DFT results

formula	space group	theory	result
monoclinic OsPr3I3	P2_1/m, No. 11	r²SCAN+rVV10	occupation n_5d per Pr atom 2.1; occupied Pr 5d band center relative to the valence band maximum -2.53 eV; occupation n_5d per Os atom 7.2; occupied Os 5d band center relative to the valence band maximum -1.84 eV; occupation n_5p per I atom 5.3; occupied I 5p band center relative to the valence band maximum -4.30 eV
Tl2BiSbSe4	Imma	r²SCAN+rVV10	occupation n_5s per Sb atom 1.9; Sb 5s-band center vs. EF (occupied states) -8.67 eV; occupation n_5p per Sb atom 2.4; occupation n_4p per Se atom 4.5; Se 4p-band center vs. EF (occupied states) -2.95 eV
monoclinic WTa9	P2_1/m, No. 11	DFT-r2SCAN	occupation n_5d per Ta atom 4.0; Ta 5d-band center vs. EF (occupied states) -1.79 eV; occupation n_5d per W atom 5.0; W 5d-band center vs. EF (occupied states) -1.99 eV
orthorhombic CdBiS2Cl	Pnma, No. 62	DFT-r2SCAN	occupation n_6s per Bi atom 1.9; occupied Bi 6s band center relative to the valence band maximum -9.72 eV; occupation n_6p per Bi atom 2.2; occupation n_4d per Cd atom 10; occupied Cd 4d band center relative to the valence band maximum -7.49 eV; occupation n_3p per S atom 4.8
hexagonal CoW4Ti9	P6_3/mmc, No. 194	DFT-r2SCAN	occupation n_3d per Ti atom 2.8; Ti 3d-band center vs. EF (occupied states) -1.30 eV; occupation n_5d per W atom 5.2; W 5d-band center vs. EF (occupied states) -2.26 eV; occupation n_3d per Co atom 7.9; Co 3d-band center vs. EF (occupied states) -2.23 eV
Ba3NSe	C2/c	r²SCAN+rVV10	occupation n_5p per Ba atom 6.0; Ba 5p-band center vs. EF (occupied states) -13.94 eV; occupation n_2p per N atom 4.7; N 2p-band center vs. EF (occupied states) -1.73 eV; occupation n_4p per Se atom 5.3; Se 4p-band center vs. EF (occupied states) -3.16 eV
monoclinic C4H4Br2O4	P2_1/c, No. 14	r²SCAN+rVV10	occupation n_2p per C atom 2.2; occupied C 2p band center relative to the valence band maximum -5.60 eV; occupation n_1s per H atom 0.5; occupied H 1s band center relative to the valence band maximum -6.61 eV; occupation n_2p per O atom 4.6; occupied O 2p band center relative to the valence band maximum -3.95 eV
tetragonal Ga2PdCa5	I4/mcm, No. 140	DFT-r2SCAN	occupation n_4d per Pd atom 9.7; Pd 4d-band center vs. EF (occupied states) -2.47 eV; occupation n_4s per Ga atom 1.5; Ga 4s-band center vs. EF (occupied states) -5.84 eV; occupation n_4p per Ga atom 3.2; Ga 4p-band center vs. EF (occupied states) -1.33 eV
monoclinic Al9Rh3La2	C2/c, No. 15	DFT-r2SCAN	occupation n_5d per La atom 2.6; La 5d-band center vs. EF (occupied states) -2.25 eV; occupation n_4f per La atom 0.2; La 4f-band center vs. EF (occupied states) -1.69 eV; occupation n_4d per Rh atom 8.4; Rh 4d-band center vs. EF (occupied states) -2.72 eV
monoclinic Fe2Ca3Ge4	C2/m, No. 12	DFT-r2SCAN	occupation n_3d per Fe atom 6.7; Fe 3d-band center vs. EF (occupied states) -2.81 eV; occupation n_4s per Ge atom 1.6; Ge 4s-band center vs. EF (occupied states) -8.64 eV; occupation n_4p per Ge atom 3.5; Ge 4p-band center vs. EF (occupied states) -2.60 eV
rhombohedral GaY8Ge3Se4	R-3m, No. 166	r²SCAN+rVV10	occupation n_4d per Y atom 2.0; Y 4d-band center vs. EF (occupied states) -2.58 eV; occupation n_4s per Ga atom 1.2; Ga 4s-band center vs. EF (occupied states) -5.93 eV; occupation n_4p per Ga atom 2.4; Ga 4p-band center vs. EF (occupied states) -0.99 eV
monoclinic NbMgO3F	C2/m, No. 12	DFT-r2SCAN	occupation n_4d per Nb atom 2.6; occupied Nb 4d band center relative to the valence band maximum -2.74 eV; occupation n_2p per O atom 4.9; occupied O 2p band center relative to the valence band maximum -1.50 eV; occupation n_2p per F atom 5.8; occupied F 2p band center relative to the valence band maximum -3.38 eV
orthorhombic bromine pentafluoride (BrF5)	Cmc2_1, No. 36	r²SCAN+rVV10	occupation n_4p per Br atom 2.2; occupied Br 4p band center relative to the valence band maximum -6.80 eV; occupation n_2p per F atom 5.3; occupied F 2p band center relative to the valence band maximum -2.58 eV
monoclinic PaPb2Ag3Se6	C2/m, No. 12	r²SCAN+rVV10	occupation n_4d per Ag atom 9.8; occupied Ag 4d band center relative to the valence band maximum -3.66 eV; occupation n_6s per Pb atom 1.9; occupied Pb 6s band center relative to the valence band maximum -7.38 eV; occupation n_6p per Pb atom 1.6; occupation n_6d per Pa atom 2.7
hexagonal elpasolite AlNaCs2F6	-	DFT-r2SCAN	occupation n_5p per Cs atom 5.9; occupied Cs 5p band center relative to the valence band maximum -4.29 eV; occupation n_3p per Al atom 0.5; occupied Al 3p band center relative to the valence band maximum -2.73 eV; occupation n_2p per F atom 5.8; occupied F 2p band center relative to the valence band maximum -1.17 eV
hexagonal AlZnAu6	P-6m2, No. 187	DFT-r2SCAN	occupation n_5d per Au atom 9.7; Au 5d-band center vs. EF (occupied states) -4.90 eV; occupation n_3d per Zn atom 10; Zn 3d-band center vs. EF (occupied states) -7.90 eV; occupation n_3p per Al atom 2.6; Al 3p-band center vs. EF (occupied states) -4.45 eV